We ran r2SCAN on r2SCAN+rVV10 geometries on a C atom (in C12H16HfN; bonded to 3 C and Hf; one of 2 alike) of the adsorbed product of the step O-Hf(MeCp)2(OMe)* + NH3 → O-Hf(MeCp)2(NH2)* + MeOH (earlier: Hf(MeCp)2Me(OMe) binds at O-H and loses Me as CH4) on α-cristobalite SiO2(101) slab with single (Q3) silanols at a coverage of 4.9 nm⁻² (coverage = 0.61/nm2) (remark: the product may have lower forms) and found that its Bader charge of C (ground state) is -0.18 e, its Bader charge of C (with the core hole, counting its charge) is -1.26 e, its adsorbate's gain of Bader electrons with the core hole (which overstates the charge transfer) is 0.09 and its range of the initial-state C 1s shifts over the like atoms (highest less lowest) is 0.11 eV.